DFT results

a near-interface O vacancy with 2 incorporated H atoms in an amorphous Al2O3/bixbyite In2O3(001) stack (distance from interface 1 into the amorphous Al2O3: 1.2 Å) was studied in hybrid DFT (HSE06) (remark: one site in one model; one charge is only metastable; the passivant doesn't stay bonded at the defect; includes a wider rearrangement of the stack; its depth differs with its charge; this method missed its lab check), where its charge-transition level (+4/+2) above the valence band edge of bixbyite In2O3 equals 2.91 eV.
the reaction Ni(CH3CH(CH3)NC(CH2)NCH(CH3)CH3)(iPr-amd)* → Ni(iPr-amd)* + CH3CH(CH3)NC(CH2)NCH(CH3)CH3* on Ni/Si-terminated NiSi(111) (iPr-amd: N,N'-diisopropylacetamidinate) was studied in optB88-vdW//rev-vdW-DF2 (remark: the same calculation in rev-vdW-DF2 missed its lab check; the barrier may be far too high, as the path may not begin at the reactant's lowest pose), where its activation energy from the adsorbed reactant equals 0.63 eV.
cyclo[CH(O)CHCHCHCH](ads) → CHCHCHCHCHO(ads) on Ni(111) was studied in optB88-vdW//rev-vdW-DF2 (remark: not checked against measurements), where its energy of reaction with all species adsorbed separately equals -0.19 eV.
Within r²SCAN+rVV10, the reaction N-H* + MoO2Cl2 → N-MoO2Cl* + HCl at a full inhibitor layer of pivalic acid (bound by tBuCOOH + NH2* → C5H9O2* + NH3; 3.4 per nm²), less one molecule per cell, on a-Si3N4 with 4.3 NH2/nm² and 4.3 NH/nm² (supercell area of 1.16 nm²) (remark: one patch of a glass that a learned potential made; the slab has a lower form) is found to have a d_short(Mo-N) of the reacting pairs at the TS of 2.11 angstrom, a longer reacting Mo–N bond distance at the saddle point of 2.26 angstrom, a reacting N-H distance at the transition state of 1.58 angstrom, a reacting Mo-Cl distance at the transition state of 3.56 angstrom and a reacting H-Cl distance at the transition state of 1.41 angstrom.
Within r²SCAN+rVV10, bis(ethylbenzene)molybdenum adsorbed on bare Pt(111) (1.07 nm² cell) (remark: crowded by its periodic images; the adsorbed molecule has a nearly broken bond) is found to have a supercell dipole moment change due to adsorption, positive when the positive end points to the vacuum of 1.31 e Å, a change in work function upon adsorption of -2.22 eV, a ΔE_ZPE of adsorption of -0.10 eV and an adsorption entropy from harmonic vibrational frequencies at 250 °C and 1 bar of -247 J/(mol K).
A surface O atom (bonded to H and 2 Ir; 0.4 Å above the adsorbate-free surface's top heavy atom) beside the adsorbed product of the step Ru(EtCp)2 → C14H17Ru* + H* (Ru(EtCp)2 dissociates at a C-H bond of an ethyl's CH3) on Ir(111), with a quarter layer of O in fcc hollows (2×2) (coverage 0.98 per nm²) was studied in r²SCAN on r²SCAN+rVV10 geometries (remark: the product may have lower forms), where its Bader effective charge of oxygen in the ground state equals -1.06 e and its final-state Bader charge of O, including the core-hole charge equals -0.78 e.
Randomly placed interstitial N atoms in CoSi [P213] (6.2 per 100 lattice sites) was studied in LDA on PBEsol geometries (remark: run without spin, though such a defect may be magnetic), where its N(E_F) equals 0.33 states/(eV atom).
Within BEEF-vdW on rescaled rev-vdW-DF2 geometries, inward diffusion of H at the Si-terminated tetragonal MoSi2(112) surface (1.2 H atoms/nm², from its most stable site on the surface to that up to 2.15 Å deep) (remark: not checked against measurements) is found to have an energy barrier for the entire pathway, neglecting zero-point vibrational energy of 1.88 eV.
Within ωB97M-V//r²SCAN+rVV10, the reaction GeCl4 → GeCl3* + Cl* (opening one of the surface's Si-O bonds) on dried amorphous SiO2 with 1.4 × 10¹⁴ free OH/cm² and strained, exposed surface Si (supercell area of 1.45 nm²) (remark: r2SCAN+rVV10 missed its lab check on barriers; one patch of a glass that a learned potential made; the slab has a lower form) is found to have a reaction barrier from the adsorbed state of 0.58 eV and a transition-state level, with the zero of energy at the separated reactants of -0.05 eV.
the gas-phase reaction TiCp2Me2 + H2 → TiCpHMe2 + CpH was studied in CCSD(T)//PBE0-D3(BJ) (remark: not checked against measurements), where its reaction enthalpy at 298 K equals 182.9 kJ mol⁻¹.
Within harmonic transition-state theory on r²SCAN+rVV10//rev-vdW-DF2, the loss of one F atom from adsorbed CF3C(O)CC(CF3)O to the Cu(111) surface, leaving CF2C(O)CC(CF3)O* and F* (remark: the same calculation in rev-vdW-DF2 missed its lab check on barriers) is found to have a log10(k_1/s⁻¹), forward step, T = 200 °C of 3.6, a log10(k_1/s⁻¹), forward step, T = 300 °C of 5.3, a log10(k_1/s⁻¹), forward step, T = 400 °C of 6.5 and a log10 of the backward rate constant in site⁻¹ s⁻¹ at 300 °C and unit coverages of 7.4.
the aqueous cleavage of the Si-N bond of Si(SiH3)(NH2)2-NHSiH3 (a cluster model of silicon-rich nitride) by water (3 further explicit waters, in pure water, associative path) was studied in ωB97M-V/SMD//B3LYP-D4 (remark: this method missed its lab check), where its TS4 Gibbs energy ΔG referenced to the separate reactants at 25 °C (Si–N bond rupture) equals 17.5 kJ mol⁻¹ and its Gibbs free energy of the product complex relative to the separated reactants at 25 °C equals -34.0 kJ mol⁻¹.
monoclinic Sn8Ba3Li4 [No. 12] (r²SCAN geometry, b < c < a setting) was studied in HSE06 + Boltzmann transport with a constant mean free path (remark: the same calculation in r2SCAN missed its lab check; a component's sign depends on the scattering that is assumed; so anisotropic that a polycrystal's value can lie far from the mean), where its 295 K ordinary Hall coeff. (low field, avg. over directions, − for electrons, + for holes) equals -49.6 ×10⁻¹⁰ m³/C.
Within r²SCAN+rVV10, the etch step (*Ge)(*Si)SiCl2 + HCl(g) → (*Ge)SiCl3 + *SiH (HCl breaking the Si-Si back bond; once the site has reacted with 1 Cl2) on Si0.5Ge0.5(100)-(2×1), with one Cl on each dimer atom (cell area 1.22 nm²) (remark: includes the strain of a crowded layer; one random arrangement of the alloy) is found to have a ZPE correction to the activation energy from the adsorbed state of -0.05 eV, a ΔZPE of the transition state relative to the separated reactants of -0.02 eV, a ΔZPE of adsorption before reaction of 0.03 eV and a difference in zero-point vibrational energy between the product and the separated reactants of 0.08 eV.
Within transition-state theory on ωB97M-V//r²SCAN+rVV10, the ligand transfer F* + GaCl3 → Cl* + GaFCl2, which hands Cl to the added Al atom (originally bonded to 5 F) on defective α-AlF3(01-12) surface with one AlF3 added as an ad-unit (cell area 1.92 nm²) (remark: r2SCAN+rVV10 missed its lab check on barriers; a higher saddle may lie on the way; a lower path may exist; the barrier may be largely the molecule's release from another site; the products lie above the transition state) is found to have a common logarithm of the elementary-step rate constant in s⁻¹ at 150 °C, referenced to the adsorbed state of -10.5, a common logarithm of the elementary-step rate constant in s⁻¹ at 250 °C, referenced to the adsorbed state of -5.9 and a common logarithm of the elementary-step rate constant in s⁻¹ at 350 °C, referenced to the adsorbed state of -2.7.
the breaking of the Si-O bond in a cluster model of SiO2, Si(OH)3-OSiH3, on reaction with HF in the aqueous phase (explicit solvation by 3 further H2O, 1 mol dm⁻³ etchant, by an associative mechanism) was studied in PBE0-D3(BJ)/SMD//B3LYP-D4 (remark: this method missed its lab check; the change with temperature is unreliable), where its log10(k_Eyring/s⁻¹) per bond at 80 °C with 1 mol/L etchant equals 2.6.
Co substituting for Te in free-standing monolayer 2H-MoTe2 was studied in rev-vdW-DF2 (remark: a lower bound, as the guest's own compounds aren't counted; not checked against measurements), where its formation energy of the neutral defect (Mo-rich, Co from hcp Co) equals 2.80 eV and its formation energy of the neutral defect (Te-rich, Co from hcp Co) equals 3.07 eV.
gaseous Al(dmap)Cl2 (10 Pa in 100 Pa of N2, dmap: 1-dimethylamino-2-propoxide) was studied in unimolecular rate theory on r²SCAN-D4//PBE0-D3(BJ) (remark: the same calculation in ωB97M-V missed its lab check on main-group rates), where its log10 of the total unimolecular decomposition rate constant in s⁻¹ at 100 °C, one-step channels equals -19.8, its log10 of the total unimolecular decomposition rate constant in s⁻¹ at 200 °C, one-step channels equals -11.6, its log10 of the total unimolecular decomposition rate constant in s⁻¹ at 300 °C, one-step channels equals -6.1, its log10 of the total unimolecular decomposition rate constant in s⁻¹ at 400 °C, one-step channels equals -2.3 and its temperature where the summed rate of all one-step unimolecular decomposition channels equals 0.01 s⁻¹ equals 410 °C.
Within r²SCAN-D4//ωB97X-D3(BJ), the gas-phase dissociative ionization e⁻ + InMe(O2CH) → In(O2CH) + CH3⁺ + 2 e⁻ (remark: not checked against measurements) is found to have a thermochemical threshold E_th(0 K) of 10.87 eV.
the first transition state in the aqueous cleavage of the Si-O bond of Si(OH)2-O in the ring Si(OH)2O(Si(OH)2O)3 (a cluster model of SiO2) by OH⁻ (3 further explicit waters, etchant at 1 mol/L, associative path; at this point: Si-O forms and H transfer) was studied in ωB97M-V/SMD//B3LYP-D4, where its Si(central)–O(leaving) Wiberg index equals 0.64, its IAO atomic charge at the Si centre equals 1.88 e, its IAO partial charge of the leaving oxygen atom equals -1.02 e and its Si-O Wiberg bond order (forming bond) equals 0.46.
C2H6 adsorbed on W(110) was studied in optB88-vdW//rev-vdW-DF2 (remark: the same calculation in rev-vdW-DF2 missed its lab check), where its energy of adsorption (negative = exothermic) equals -0.29 eV and its energy of formation from CH4(g) and H2(g) equals 0.42 eV.
Within DFT (r2SCAN), N on O's site in amorphous In-Ga-Zn oxide (In:Ga:Zn = 3:1:1) (charge 0, with N bonded to Zn at 1.90 Å, In at 2.09 Å, In at 2.09 Å) (remark: a learned potential made the glass) is found to have a Bader effective charge of that N of -1.12 e.
wurtzite-type ZnO (uniform switching path through layered-hexagonal, (0001) film, ε_biax = -1%) was studied in DFT (PBEsol), where its spontaneous polarization P_s (half the switched charge along c) equals 89.9 μC cm⁻².
Hf0.5Zr0.5O2:(Ga,V) in the polar Pca2₁ phase, on 9.38% and 9.38% of cation sites respectively (zero stress, single Hf13Zr13Ga3V3O64 SQS, single domain, axis 1 ∥ long axis, axis 3 ∥ P (fluorite reference)) was studied in DFT-LDA (remark: not checked against measurements), where its e33 equals -1.84 C/m², its e31 equals -1.72 C/m², its e32 equals -2.11 C/m², its e15 equals -0.09 C/m² and its e24 equals 0.86 C/m².
Within HSE06 on r²SCAN geometries, an In atom (neighbours O at 2.10, 2.15, 2.19, 2.23, 2.25 and 2.27 Å; nearest metal Ga at 2.99 Å; 4.2 Å from the defect) at an O vacancy (charge +1; the missing O was bonded to 4 In; nearest metals In at 2.1 Å, In at 2.1 Å, In at 2.4 Å, In at 2.4 Å and Ga at 3.8 Å) in amorphous In-Ga oxide (In:Ga = 2:1) (remark: a learned potential made the glass; it may ionize in a larger cell) is found to have an atomic s spin population ρ_s in the PAW sphere of 0.003 electrons, a p-orbital spin population in the atom's PAW sphere of 0.002 electrons and an on-site d spin population (PAW sphere) of 0.001 electrons.
Within r²SCAN + a Boltzmann size-effect model, CrB-type nickel monoboride (monocrystalline with (111) top facet, current flow in the plane of that facet and normal to [1-10], zero surface specularity) (remark: not checked against measurements; its bulk resistivity comes from a calculation that missed its lab check) is found to have a thin-film resistivity at 295 K and 5 nm thickness of 16.6 micro-ohm cm, a thin-film resistivity at 295 K and 10 nm thickness of 13.2 micro-ohm cm and a thin-film resistivity at 295 K and 20 nm thickness of 11.4 micro-ohm cm.
HfO2:Ce (Pca2₁, Ce on 6.25% of cation sites) (Hf30Ce2O64 SQS (one configuration), (111) film strained biaxially by -1%, collective polarization reversal with role reversal of polar and spacer layers) was studied in DFT (PBEsol) (remark: not checked against measurements), where its ΔE(reversed − initial), same dopant site occupancy equals 0.0 meV per formula unit and its spontaneous polarization P_s (half the switched charge along c) equals 53.2 μC cm⁻².
the gas-phase dissociative electron attachment e⁻ + CuCl(NCMe) → CuCl⁻ + MeCN (NCMe: acetonitrile) was studied in B2GP-PLYP-D3(BJ)//ωB97X-D3(BJ) (remark: not checked against measurements), where its thermochemical threshold E_th(0 K) equals 0.57 eV.
An O atom (bonded to 4 Zn; 2.60 Å from the defect) at interstitial H (charge -1; as H on metal; nearest metals Ga at 1.6 Å, Zn at 2.0 Å, Zn at 2.8 Å, Zn at 2.9 Å and Zn at 3.1 Å) in amorphous gallium-zinc oxide (1:5 Ga:Zn) was studied in LAK on r²SCAN geometries (remark: such values missed their lab check; a learned potential made the glass; usually not the lowest form at this charge; includes a lasting rearrangement of the glass), where its ¹⁷O quadrupolar coupling constant C_Q equals 1.89 MHz.
Within scalar-relativistic r²SCAN, an isolated pair of neutral S and Rh atoms (lowest electronic state found, spin-unrestricted) is found to have an expectation value of the S² operator with the atoms 1.2 Å apart of 3.76, an expectation value of the S² operator with the atoms 1.3 Å apart of 3.76, an expectation value of the S² operator with the atoms 1.4 Å apart of 3.76, an expectation value of the S² operator with the atoms 1.5 Å apart of 3.76, an expectation value of the S² operator with the atoms 1.6 Å apart of 3.76 and an expectation value of the S² operator with the atoms 1.8 Å apart of 3.76.
gaseous InF3(py) (name: trifluoro(pyridine)indium) was studied in ωB97M-V//ωB97X-D3(BJ), where its C 2p contribution to the orbital from which the electron is removed in vertical ionisation equals 97 % and its RMS radius of the vertically ionized orbital equals 1.7 angstrom.
Within HSE06-D3(BJ)//r²SCAN+rVV10 with a CCSD(T) cluster correction, the etch step (*Si)Si(OH)3 + H2O(g) + NH3(g) → *SiH + NH3(g) + Si(OH)4(g) (H2O breaking the last Si-Si back bond, with NH3 as the proton's relay; once the site has reacted with 2 H2O) on hydrogen-terminated silicon (111) with one Si-H bond per top-layer atom (in-plane cell area of 1.15 nm²) (remark: r2SCAN+rVV10 missed its lab check on barriers; a higher saddle may lie on the way) is found to have an activation energy E_a with respect to the adsorbed reactant state of 0.94 eV and a transition-state energy minus the sum of the isolated reactant energies of 0.01 eV.